Simulation summary

cubic Fr2BiCuCl6 (francium bismuth copper chloride) in Fm-3m | r2SCAN+rVV10 | Cl 3p-band center vs. VBM (occupied states): -3.69 eV
tetragonal HfTiMoAl intermetallic in P4mm | r2SCAN meta-GGA | DOS at E_F with SOC: 0.55 per eV per atom
tetragonal Pd5AuP (palladium gold phosphide) in P4/mmm | r2SCAN meta-GGA | mean imaginary part of the interband dielectric function from 800 to 2500 nm: 45
orthorhombic ordered FeTe0.25Se0.75 in Amm2 | r2SCAN+rVV10 | m*_DOS,h: 3.2 mₑ | VB effective density of states at 300 K: 1.4e+20 per cm³ | energy offset ΔE to the next same-spin valence band: 0.25 eV
SrPtAl in P213 | r2SCAN meta-GGA | DOS at E_F with SOC: 0.42 per eV per atom
orthorhombic BiGe4Te5 in Immm | r2SCAN+rVV10 | average volume of bismuth atoms by Bader partitioning: 27.9 Å³ | average volume of germanium atoms by Bader partitioning: 20.7 Å³ | average volume of tellurium atoms by Bader partitioning: 33.0 Å³
Ta2MoO6 in P-31m | r2SCAN+U | bulk/shear modulus ratio: 2.06 | longitudinal sound velocity v_L: 6.07 km/s | speed of sound (transverse waves): 3.30 km/s | mean sound speed: 3.68 km/s | Debye temperature T_D: 480 K | κ_min: 1.4 W/m-K
orthorhombic Sr2TlN (strontium thallium nitride) in Cmcm | r2SCAN+rVV10 | mean imaginary part of the interband dielectric function from 800 to 2500 nm: 11
AgMnIrO6 in P-31c | r2SCAN meta-GGA | spontaneous magnetization: 0.11 T | spin polarization at the Fermi level: -42 %
LaIn2Bi in P4/mmm | r2SCAN+rVV10 | Drude plasma frequency: 6.20 eV | rms Fermi velocity ⟨v_F²⟩^(1/2): 9.29 ×10⁵ m/s | ρλ: 12.6 ×10⁻¹⁶ Ω m² | min. plasma freq.: 5.94 eV | highest plasma frequency ω_p in any direction: 6.69 eV | ρ_0λ along the best axis: 11.2 ×10⁻¹⁶ Ω m²
rhombohedral HfCu9In2 intermetallic in R-3m | r2SCAN meta-GGA | volume per atom: 13.9 Å³/atom
tetragonal Sr2Pd3Zn4Al intermetallic in P-4m2 | r2SCAN meta-GGA | principal component of the electric field gradient at the strontium site: 2.13 ×10²¹ V/m² | electric field gradient asymmetry η at the strontium nucleus: 0.01 | absolute value of eQV_zz/h at the strontium nucleus: 15.7 MHz | highest nuclear quadrupole resonance frequency of strontium: 2.62 MHz | principal component of the electric field gradient at the aluminum site: -0.90 ×10²¹ V/m² | electric field gradient asymmetry η at the aluminum nucleus: 0.00
tetragonal Sc3ZrSn2 intermetallic in P-4m2 | r2SCAN meta-GGA | 11 component of the elastic stiffness tensor in Voigt notation: 111 GPa | 12 component of the elastic stiffness tensor in Voigt notation: 69.8 GPa | 13 component of the elastic stiffness tensor in Voigt notation: 42.0 GPa | 33 component of the elastic stiffness tensor in Voigt notation: 171 GPa | 44 component of the elastic stiffness tensor in Voigt notation: 41.5 GPa | 66 component of the elastic stiffness tensor in Voigt notation: 55.6 GPa
orthorhombic MnAu2Zn8 intermetallic in Immm | r2SCAN meta-GGA | Drude plasma frequency: 6.01 eV | rms Fermi velocity ⟨v_F²⟩^(1/2): 8.62 ×10⁵ m/s | ρλ: 13.2 ×10⁻¹⁶ Ω m² | min. plasma freq.: 5.03 eV | highest plasma frequency ω_p in any direction: 7.07 eV | ρ_0λ along the best axis: 9.83 ×10⁻¹⁶ Ω m²
orthorhombic CuScSb2S5 in Cmc21 | r2SCAN+rVV10 | principal component of the electric field gradient at the copper site: -1.25 ×10²¹ V/m² | electric field gradient asymmetry η at the copper nucleus: 0.82 | absolute value of eQV_zz/h at the copper nucleus: 6.67 MHz | highest nuclear quadrupole resonance frequency of copper: 3.69 MHz | principal component of the electric field gradient at the scandium site: -0.76 ×10²¹ V/m² | electric field gradient asymmetry η at the scandium nucleus: 0.51
orthorhombic CsNpWO6 (cesium neptunium tungsten oxide) in Imma | r2SCAN meta-GGA | E above hull: 39 meV per atom | energy of cohesion: 6.06 eV/atom | mass per unit volume: 6.89 g/cm3 | E_form (SOC): -2.730 eV/atom